First-principles data

Compound; Space group; Case; Method; Remark; Result
InGa₄Sb₅; Cm; zinc substitutional on gallium (Zn_{Ga}) (site 1 of 4), with 25% zinc; DFT-LDA; -; theoretical energy separation between the highest filled and lowest empty states 0.000 eV
TlBiSe₂; R3̄m; -; DFT (PBEsol); -; theoretical energy separation between the highest filled and lowest empty states 0.132 eV
B₂NP; R3m; silicon substitutional on boron (Si_{B}) (next to 1 N), 1 of 14 replaced; DFT (PBEsol); -; "theoretical energy separation between the highest filled and lowest empty states 0.000 eV; theoretical largest energy gap near the Fermi level 0.225 eV"
B1 ScP; -; yttrium substitutional on scandium (Y_{Sc}), 1 of 16 replaced; HSE06 hybrid DFT; -; theoretical energy separation between the highest filled and lowest empty states 0.000 eV
HfZrS4; P-3m1; Sb substituting for S (next to 3 Hf), 1 in 16; r2SCAN+D3(BJ); doubtful: the moment doesn't fit the electron count, so bands are partly filled on this k-mesh; theoretical energy separation between the highest filled and lowest empty states 0.000 eV
WSeS; P3̄m1; neutral vacancy on the tungsten sublattice (V_{W}) (next to 6 S), periodic cell with 36 atoms; MS2; -; theoretical energy separation between the highest filled and lowest empty states 0.000 eV
Ge₅Si₇; Cm; neutral vacancy on the silicon sublattice (V_{Si}) (site 2 of 7), periodic cell with 36 atoms; DFT (PBE); -; theoretical energy separation between the highest filled and lowest empty states 0.000 eV
In₂Ga₃Sb₅; C2; -; PBE+D3; -; theoretical energy separation between the highest filled and lowest empty states 0.000 eV
Tl₂Ga₂Se₃Te; P3m1; zinc substitutional on thallium (Zn_{Tl}) (next to 3 Se and 1 Tl), 1 of 8 replaced; PBE+D3(BJ); -; theoretical energy separation between the highest filled and lowest empty states 0.000 eV
Sb₄Se₃Te₃; -; chlorine substitutional on selenium (Cl_{Se}) (6-fold site) in a sheet, 1 of 6 replaced; r2SCAN meta-GGA; -; theoretical energy separation between the highest filled and lowest empty states 0.000 eV
rutile MgF₂; P4₂/mnm; neutral vacancy on the magnesium sublattice (V_{Mg}), periodic cell with 24 atoms; PBEsol+D3(BJ); -; theoretical energy separation between the highest filled and lowest empty states 0.000 eV
WMoS₄; -; gallium substitutional on tungsten (Ga_{W}) in a sheet, with 25% gallium; HSE06 hybrid DFT; -; "theoretical energy separation between the highest filled and lowest empty states 0.652 eV; maximum local spin moment 0.455 Bohr magnetons"